First-principles data

Q: What does r2SCAN+rVV10, with faces that a learned potential relaxed and DFT didn't give for beta-SrGeP2O8?
A: The 5 nm particle formation energy from slabs optimized with a machine learning potential rather than DFT is -2.509 eV atom⁻¹.

Task: estimate the r2SCAN+D4, with faces that a learned potential relaxed and DFT didn't result for BiTe in P-3m1.
Answer: 5 nm particle formation energy from slabs optimized with a machine learning potential rather than DFT -0.123 eV atom⁻¹